NbNF2 in P21/c was studied in r²SCAN+rVV10, where its calculated band gap equals 2.29 eV.

Mg$_{3}$Ba$_{2}$O$_{5}$ in Cmcm, no. 63 was studied in DFT-r2SCAN, where its enthalpy of formation equals -2.82 eV atom⁻¹.

Within PBEsol+DMFT at 600 K with a fixed double counting, paramagnetic, RuCrSi$_{2}$ in P2$_{1}$, no. 4 (double counting: fixed, bands: pbesol, kelvin: 600) is found to have a paramagnetic DMFT band gap of 0.0 eV, a DMFT mass enhancement of 2.07, a DMFT-calculated electronic heat capacity coefficient per f.u. of 18.2 mJ/(mol K²), a largest persistent on-site moment along one axis in the paramagnetic DMFT solution of 1.09 μ_B and a largest DMFT instantaneous local moment m$_{inst}$ along the spin quantisation axis of 2.21 μ_B.

Nb$_{2}$MgO$_{4}$ in Pnnm, no. 58 was studied in DFT-r2SCAN, where its enthalpy of formation equals -2.75 eV atom⁻¹.

Within DFT-r2SCAN, Mn$_{4}$Bi$_{2}$O$_{9}$ in C2/c, no. 15 is found to have a largest atomic magnetic moment of 3.27 μ_B, a saturation magnetization of 0.51 T and an energy gain of the FM state over the most stable alternative spin configuration of -46 meV per magnetic atom.

Within DFT-r2SCAN, CuNiLi$_{4}$N$_{2}$ in P$\bar{3}$m1, no. 164 is found to have an enthalpy of formation of -0.36 eV atom⁻¹.

LuCo2Sn in Fm-3m was studied in DFT-r2SCAN, where its total magnetic moment per atom equals 0.00 μB per atom.

Within DFT-r2SCAN, PdCuC in P3 is found to have a V/N of 12.0 Å³/atom.

Pt3RhO5 in P1 was studied in DFT-r2SCAN, where its volumetric mass density equals 11.45 g/cc, its energy above the lowest-energy combination of other phases equals 69 meV per atom, its cohesive energy of the solid equals 4.66 eV atom⁻¹ and its total DOS at the Fermi energy equals 0.44 per eV per atom.

V$_{4}$Nb$_{4}$Sr$_{5}$K$_{3}$O$_{24}$ in C2, no. 5 was studied in DFT-r2SCAN, where its total magnetic moment per atom equals 0.00 μB per atom.

FeCoBa$_{4}$N$_{4}$ in Pnma, no. 62 was studied in DFT-r2SCAN, where its total magnetic moment per atom equals 0.00 μB per atom.

Within DFT-r2SCAN, Cm$_{6}$NiSb$_{2}$ in Immm, no. 71 is found to have a volumetric mass density of 11.75 g/cc, an energy above the lowest-energy combination of other phases of 88 meV per atom, a cohesive energy of the solid of 4.18 eV atom⁻¹ and a total DOS at the Fermi energy of 0.65 per eV per atom.

SnSc$_{2}$Ge in C2/m, no. 12 was studied in DFT-r2SCAN, where its enthalpy of formation equals -0.74 eV atom⁻¹.

Mo2FeRu2Si in P-6m2 was studied in DFT-r2SCAN, where its total magnetic moment per atom equals 0.00 μB per atom.

CdCuO$_{2}$ in I4$_{1}$/amd, no. 141 was studied in r²SCAN+U, where its total magnetic moment per atom equals 0.00 μB per atom.

Within DFT-r2SCAN, ScSbO$_{4}$ in I4$_{1}$md, no. 109 is found to have a shear modulus of 95.2 GPa and a tensile modulus of 245 GPa.